First-principles data

According to HSE, orthorhombic Al3PAs2 in Imm2 has a computed band gap of 2.1 eV.
At the HSE level, rhombohedral Pb3CdS2Se2 in R3m shows a computed band gap of 1.0 eV.
According to HSE, Ca2PH in P-3m1 has a formation energy of -0.7 eV/atom.
According to r²SCAN, trigonal CsCdTlCl6 in P312 ((0001) biaxial strain, ε = +0.75%) has a static dielectric constant of 7.